Calculated properties

We ran LDA on monoclinic CoRhPtAl₄ (space group #12) (remark: doubtful: it includes the strain energy of another functional's geometry) and found that its energy of mixing from Co2PtAl4 and Rh2PtAl4 in the R-3m structure is 7.180 meV/atom. When monoclinic CoRh₃Pt₂Al₈ (space group #8) is calculated with TM (remark: doubtful: it includes the strain energy of another functional's geometry), the energy of mixing from Co2PtAl4 and Rh2PtAl4 in the R-3m structure is 3.917 meV/atom.